First-principles data

1. InGa₆AlN₈ (F4̄3m): RS-DDH calculated widest gap near the Fermi level 2.823 eV, calculated gap between filled and empty levels 2.823 eV
2. Sc4Rh2NiGa (R-3m), Y substituting for Sc (next to 1 Ga, 3 Ni, 4 Rh and 6 Sc), 1 in 16: r2SCAN+SOC density of states within about 0.4 eV of the Fermi level 0.562 states/eV per atom
3. Si₂C(010) slab (P2/m), 7.7 Å slab: DFT-r2SCAN work function 4.62 eV
4. V11Pt (Immm), (001) surface, 6.2 Å film: DFT-r2SCAN mean distance to the nearest neighbour 2.520 Å, distance between the film's outermost nuclei 4.202 Å, shortest distance between two atoms 2.450 Å
5. MgVGaO₄ (Imma), neutral Mg monovacancy, cell size N_atoms = 28: DFT-PBEsol density of states within about 0.4 eV of the Fermi level 0.377 states/eV per atom, spin polarisation near the Fermi level 77.54 %, net spin moment of the cell 5.699 μB, largest spin moment on one atom 1.087 μB
6. VNiGe(110) slab (Pnma), 9.3 Å slab: DFT-r2SCAN work function 4.32 eV
7. Nb₃In(110) slab (P4/mmm), 12.0 Å slab: OFR2 work function 4.58 eV
8. InAl₂PAs₂ (P3m1), Sn dopant on an Al site (site 4 of 4), 1/16 substitution: DFT-PBEsol (remark: doubtful: the moment doesn't fit the electron count, so bands are partly filled on this k-mesh) net spin moment of the cell 0.556 μB, largest spin moment on one atom 0.072 μB
9. Ti₃Ni₃GeSi₂(101̄0) slab (P6̄2m), 15.8 Å slab: DFT-r2SCAN work function 3.56 eV
10. HfAuAl (P6̄m2): DFT-r2SCAN (remark: doubtful) density of states within about 0.4 eV of the Fermi level 0.451 states/eV per atom
11. Mg₃RhPt₂(101̄0) slab (P3̄m1), 7.6 Å slab: DFT-PBEsol density of states within about 0.2 eV of the Fermi level 0.467 states/eV per atom
12. GeBiSbTe₄ (Cm): rev-vdW-DF2 formation energy -0.13 eV/atom